At the rev-vdW-DF2 level, the band of the torsion of OH bonded to Si (one mode per cell) at the reacting site before the step O-HfI3* + H → O-HfI2* + HI (earlier: HfI4 binds at O-H and loses I as HI) on α-cristobalite SiO2(101) with 4.9 single silanols per nm² (1.6 nm² cell) (remark: not checked against measurements) shows an IR intensity per cell with the field normal to the surface of 0.0 km/mol.